At the r2SCAN on r2SCAN+rVV10 geometries level, an O atom (in C4H10AlO3; bonded to H and O; donating an H bond to O) of the adsorbed product of the step O-AlEt2* + O3 → O-AlEt(CH2CH2-OOOH)* (earlier: AlEt3 monomer binds at O-H and loses Et as C2H6) on (101) face of alpha-cristobalite SiO₂ carrying 4.9 hydroxyls per square nanometre as single silanols (surface coverage 0.61 nm⁻²) (remark: the product may have lower forms; less sure, as electrons probably drifted into a level that the hole pulls down) shows a Bader atomic charge q(O) in the core-hole final state, hole charge counted of -0.42 e and a change in adsorbate Bader electron population from the ground state to the core-hole state (overestimates electron transfer) of 0.10. According to r2SCAN on r2SCAN+rVV10 geometries, a surface O atom (bonded to 2 Zr, and to Zn of the adsorbate; level with the adsorbate-free surface's top heavy atom) beside intact adsorbed ZnEt2 on clean monoclinic ZrO₂(1̄11) surface (surface coverage 0.75 nm⁻²) has a ground-state Bader charge of O of -1.26 e and a Bader atomic charge q(O) in the core-hole final state, hole charge counted of -0.79 e. At the r2SCAN on r2SCAN+rVV10 geometries level, a surface O atom (bonded to Hf, and to Ti of the adsorbate; level with the adsorbate-free surface's top heavy atom) beside the adsorbed product of the step O-H* + O-Ti(OiPr)3* → (O)2Ti(OiPr)2* + iPrOH (earlier: Ti(OiPr)4 binds at O-H and loses OiPr as iPrOH) on hydroxylated monoclinic HfO2(-111), with 2.3 terminal OH and 2.3 bridging OH per nm² (coverage 0.76 per nm²) (remark: the product may have lower forms) shows a ground-state Bader charge of O of -1.11 e and a Bader atomic charge q(O) in the core-hole final state, hole charge counted of -0.70 e. At the r2SCAN on r2SCAN+rVV10 geometries level, an O atom (bonded to C and Ti, and to Al of the surface; O-C 1.44 Å, O-Ti 1.99 Å, O-surface Al 1.89 Å) of intact adsorbed Ti(OiPr)4 on amorphous Al₂O₃ surface at a coverage of 7.2 OH per nm² (surface coverage 0.45 nm⁻²) (remark: one small patch, and a learned potential made the glass; the surface is metastable, as it has a lower form; a bond of the surface opens) shows a ground-state Bader charge of O of -1.30 e, a Bader atomic charge q(O) in the core-hole final state, hole charge counted of -0.77 e and a change in adsorbate Bader electron population from the ground state to the core-hole state (overestimates electron transfer) of 0.13. According to r2SCAN meta-GGA, Ga on Mg's site next to interstitial H in MgO [Fm-3m] (charge -2) has an average net Bader charge of 3 oxygen atoms at a distance of 2.1 Å from the defect centre of -1.62 e, an average net Bader charge of 3 magnesium atoms at a distance of 2.2 Å from the defect centre of 1.68 e, a Bader charge on a single O atom at 2.9 Å from the defect centre of -1.66 e, an average net Bader charge of 3 oxygen atoms at a distance of 3.0 Å from the defect centre of -1.65 e, an average net Bader charge of 4 magnesium atoms at a distance of 3.1 Å from the defect centre of 1.67 e and a Bader charge on a single Mg atom at 4.9 Å from the defect centre of 1.66 e. According to r2SCAN meta-GGA, F on O's site next to a vacancy of O in HfSiO4 [I41/amd] (charge +3) has an average net Bader charge of 2 oxygen atoms at a distance of 1.7 Å from the defect centre of -1.48 e, a Bader charge on a single Si atom at 1.8 Å from the defect centre of 3.17 e, a Bader charge on a single Hf atom at 3.0 Å from the defect centre of 2.78 e, a Bader charge on a single O atom at 3.1 Å from the defect centre of -1.60 e, a Bader charge on a single Hf atom at 3.1 Å from the defect centre of 2.74 e and an O QTAIM charge (single atom, 3.2 Å from the defect centre, lower-valued of 2 site types there) of -1.60 e. According to r2SCAN meta-GGA, the O interstitial in tetragonal Ta₄N₅ [I4/m] (lowest-energy site, O coordinated by 3 Ta and 4 N) has a Bader charge on O of -1.07 e and an O Bader volume of 9.0 Å3. At the r2SCAN meta-GGA level, a pair made of Hf at the Ga position and N at the O position in β-Ga₂O₃ (charge state 0, O site with 4 Ga neighbours at 1.87–2.07 Å and Ga site with 6 O neighbours at 1.94–2.07 Å) shows a Bader charge on a single O atom at 3.0 Å from the defect centre of -1.31 e, an average net Bader charge of 4 oxygen atoms at a distance of 3.1 Å from the defect centre of -1.31 e, an average net Bader charge of 2 oxygen atoms at a distance of 3.8 Å from the defect centre of -1.30 e and a Bader charge on a single O atom at 4.1 Å from the defect centre of -1.30 e.